DFT results

marcasite-type RuN2
functional: MACE-MPA-0 (machine-learned potential)
volume: 9 Å³/atom

Mo2NbTaSe8 [Cm, No. 8]
functional: r2SCAN+D3(BJ)
volume: 21 Å³/atom

PdZrHfS6 [P1, No. 1]
functional: DFT-PBEsol
volume: 20 Å³/atom

CsIF6 [R-3, No. 148]
functional: DFT-r2SCAN
volume: 19 Å³/atom

Sn3Si3N8 [Imm2]
functional: SevenNet-l3i5+D3(BJ) (machine-learned potential)
volume: 11 Å³/atom

UHf3N4 [Pm-3m, No. 221]
functional: DFT (LDA)
volume: 12 Å³/atom

TaNb2Mo8 [C2/m]
functional: DFT-PBEsol
volume: 16 Å³/atom

SrAuZn3 [I4mm]
functional: r2SCAN+SOC
volume: 21 Å³/atom

HfTi4C5 [C2/m]
functional: DFT-PBEsol
volume: 10 Å³/atom

Ni4LaSi2 [I4/mcm, No. 140]
functional: r2SCAN+rVV10
volume: 14 Å³/atom

Ge5Si [P2_1/m, No. 11]
functional: DFT-HSE06
volume: 22 Å³/atom

Pt3W [Pmmn, No. 59]
functional: DFT-PBEsol
volume: 15 Å³/atom

Ga3InAs2Sb2 [Fmm2, No. 42]
functional: DFT-PBEsol
volume: 27 Å³/atom

IrFeMn2 [Fm-3m, No. 225]
functional: DFT-r2SCAN
volume: 13 Å³/atom

MoMnV2 [P4/mmm, No. 123]
functional: DFT-PBEsol
volume: 13 Å³/atom

Nb3TaP8 [P1, No. 1]
functional: DFT-r2SCAN
volume: 16 Å³/atom